Y6SbAs2P3 (space group C2/m) by r²SCAN -> unscreened Drude plasma energy 1.82 eV, ħω of the lowest plasmon 16.09 eV, αs (opaque sample) 63 %, light transmittance τv of a 10 nm layer 41 %, hyperbolic spectral bandwidth Δ(ħω) 0.00 eV, ⟨ε2^inter⟩ (800–2500 nm) 7.1
CaAgO2 (space group Pmma) by r²SCAN -> unscreened Drude plasma energy 3.68 eV, lowest unscreened intraband plasma energy over electric-field directions 1.31 eV, ħω of the lowest plasmon 3.25 eV, transparency window width above the plasmon energy 0.00 eV, αs (opaque sample) 57 %, light transmittance τv of a 10 nm layer 54 %
Sc2HfCo2 (space group C2/c) by r²SCAN -> unscreened Drude plasma energy 2.59 eV, lowest unscreened intraband plasma energy over electric-field directions 2.20 eV, ħω of the lowest plasmon 14.59 eV, αs (opaque sample) 41 %, light transmittance τv of a 10 nm layer 19 %, hyperbolic spectral bandwidth Δ(ħω) 0.00 eV
ZrTiNi (space group Pnma) by r²SCAN -> unscreened Drude plasma energy 2.63 eV, lowest unscreened intraband plasma energy over electric-field directions 2.49 eV, ħω of the lowest plasmon 15.61 eV, αs (opaque sample) 44 %, light transmittance τv of a 10 nm layer 21 %, hyperbolic spectral bandwidth Δ(ħω) 0.00 eV
BaSrCuAl (space group R3m) by r²SCAN+rVV10 -> unscreened Drude plasma energy 2.78 eV, lowest unscreened intraband plasma energy over electric-field directions 1.81 eV, ħω of the lowest plasmon 8.38 eV, plasmonic FOM (−Re ε/Im ε) at 633 nm 1.2, αs (opaque sample) 35 %, light transmittance τv of a 10 nm layer 53 %
SrCa5Au6 (space group Cmmm) by r²SCAN -> unscreened Drude plasma energy 6.01 eV, lowest unscreened intraband plasma energy over electric-field directions 5.90 eV, ħω of the lowest plasmon 10.77 eV, plasmonic FOM (−Re ε/Im ε) at 633 nm 1.1, αs (opaque sample) 32 %, light transmittance τv of a 10 nm layer 61 %
Zr6PdGa (space group Pm-3) by r²SCAN -> unscreened Drude plasma energy 3.42 eV, ħω of the lowest plasmon 16.13 eV, plasmonic FOM (−Re ε/Im ε) at 633 nm 0.76, αs (opaque sample) 32 %, light transmittance τv of a 10 nm layer 21 %, ⟨ε2^inter⟩ (800–2500 nm) 54
Hf4WIn3 (space group P4/mmm) by r²SCAN -> unscreened Drude plasma energy 3.65 eV, lowest unscreened intraband plasma energy over electric-field directions 1.38 eV, ħω of the lowest plasmon 14.74 eV, αs (opaque sample) 44 %, light transmittance τv of a 10 nm layer 20 %, hyperbolic spectral bandwidth Δ(ħω) 0.00 eV
WRh2Pt (space group I4/mmm) by r²SCAN -> unscreened Drude plasma energy 5.09 eV, lowest unscreened intraband plasma energy over electric-field directions 4.82 eV, αs (opaque sample) 35 %, light transmittance τv of a 10 nm layer 9 %, hyperbolic spectral bandwidth Δ(ħω) 0.00 eV, ⟨ε2^inter⟩ (800–2500 nm) 49
Ba2ScTiS6 (space group R-3m) by r²SCAN -> unscreened Drude plasma energy 1.87 eV, lowest unscreened intraband plasma energy over electric-field directions 1.45 eV, ħω of the lowest plasmon 0.94 eV, transparency window width above the plasmon energy 0.00 eV, αs (opaque sample) 71 %, light transmittance τv of a 10 nm layer 59 %
Hf3IrPd2Al3 (space group P-62m) by r²SCAN -> unscreened Drude plasma energy 3.73 eV, lowest unscreened intraband plasma energy over electric-field directions 2.32 eV, ħω of the lowest plasmon 8.45 eV, αs (opaque sample) 45 %, light transmittance τv of a 10 nm layer 22 %, hyperbolic spectral bandwidth Δ(ħω) 0.00 eV
Rh2CdGa (space group P4/mmm) by r²SCAN -> unscreened Drude plasma energy 5.43 eV, lowest unscreened intraband plasma energy over electric-field directions 4.98 eV, ħω of the lowest plasmon 12.68 eV, plasmonic FOM (−Re ε/Im ε) at 633 nm 0.05, αs (opaque sample) 42 %, light transmittance τv of a 10 nm layer 25 %
Y2Cu2Zn (space group Immm) by r²SCAN -> unscreened Drude plasma energy 4.10 eV, lowest unscreened intraband plasma energy over electric-field directions 3.49 eV, ħω of the lowest plasmon 12.89 eV, plasmonic FOM (−Re ε/Im ε) at 633 nm 0.92, αs (opaque sample) 33 %, light transmittance τv of a 10 nm layer 35 %
BaPd2Si4 (space group I4/mmm) by r²SCAN -> unscreened Drude plasma energy 4.08 eV, lowest unscreened intraband plasma energy over electric-field directions 3.58 eV, ħω of the lowest plasmon 12.60 eV, plasmonic FOM (−Re ε/Im ε) at 633 nm 0.64, αs (opaque sample) 38 %, light transmittance τv of a 10 nm layer 35 %
Ca2Ni3AuGe4 (space group P-4m2) by r²SCAN -> unscreened Drude plasma energy 4.83 eV, lowest unscreened intraband plasma energy over electric-field directions 3.22 eV, ħω of the lowest plasmon 15.40 eV, plasmonic FOM (−Re ε/Im ε) at 633 nm 0.59, αs (opaque sample) 36 %, light transmittance τv of a 10 nm layer 39 %
Fe3Co5 (space group Im-3m) by r²SCAN -> unscreened Drude plasma energy 7.50 eV, ħω of the lowest plasmon 8.81 eV, plasmonic FOM (−Re ε/Im ε) at 633 nm 0.03, αs (opaque sample) 35 %, light transmittance τv of a 10 nm layer 25 %, ⟨ε2^inter⟩ (800–2500 nm) 15
LaAuInGa2 (space group Imm2) by r²SCAN -> unscreened Drude plasma energy 4.01 eV, lowest unscreened intraband plasma energy over electric-field directions 3.37 eV, ħω of the lowest plasmon 12.42 eV, plasmonic FOM (−Re ε/Im ε) at 633 nm 0.08, αs (opaque sample) 39 %, light transmittance τv of a 10 nm layer 19 %
La2NiIr3Ga4 (space group P-4m2) by r²SCAN -> unscreened Drude plasma energy 3.94 eV, lowest unscreened intraband plasma energy over electric-field directions 2.88 eV, ħω of the lowest plasmon 13.98 eV, αs (opaque sample) 40 %, light transmittance τv of a 10 nm layer 22 %, hyperbolic spectral bandwidth Δ(ħω) 0.00 eV
LaRh2As2 (space group C2/m) by r²SCAN -> unscreened Drude plasma energy 3.82 eV, lowest unscreened intraband plasma energy over electric-field directions 3.41 eV, ħω of the lowest plasmon 12.88 eV, αs (opaque sample) 50 %, light transmittance τv of a 10 nm layer 32 %, hyperbolic spectral bandwidth Δ(ħω) 0.00 eV
Sc2NiCu6 (space group C2/m) by r²SCAN -> unscreened Drude plasma energy 4.23 eV, lowest unscreened intraband plasma energy over electric-field directions 3.65 eV, ħω of the lowest plasmon 12.33 eV, plasmonic FOM (−Re ε/Im ε) at 633 nm 0.13, αs (opaque sample) 41 %, light transmittance τv of a 10 nm layer 25 %
BiO2 (space group I41/amd) by r²SCAN -> unscreened Drude plasma energy 3.07 eV, lowest unscreened intraband plasma energy over electric-field directions 2.15 eV, ħω of the lowest plasmon 1.71 eV, transparency window width above the plasmon energy 0.67 eV, αs (opaque sample) 66 %, light transmittance τv of a 10 nm layer 92 %
La3CoIn (space group C2/m) by r²SCAN -> unscreened Drude plasma energy 2.50 eV, lowest unscreened intraband plasma energy over electric-field directions 2.29 eV, ħω of the lowest plasmon 10.63 eV, plasmonic FOM (−Re ε/Im ε) at 633 nm 0.09, αs (opaque sample) 41 %, light transmittance τv of a 10 nm layer 21 %
SrRuGa (space group P4/nmm) by r²SCAN -> unscreened Drude plasma energy 3.15 eV, lowest unscreened intraband plasma energy over electric-field directions 2.39 eV, ħω of the lowest plasmon 11.82 eV, interband absorption edge 0.32 eV, αs (opaque sample) 57 %, light transmittance τv of a 10 nm layer 31 %
LaMgAgAu (space group F-43m) by r²SCAN -> unscreened Drude plasma energy 5.04 eV, ħω of the lowest plasmon 11.42 eV, plasmonic FOM (−Re ε/Im ε) at 633 nm 0.97, αs (opaque sample) 37 %, light transmittance τv of a 10 nm layer 44 %, ⟨ε2^inter⟩ (800–2500 nm) 28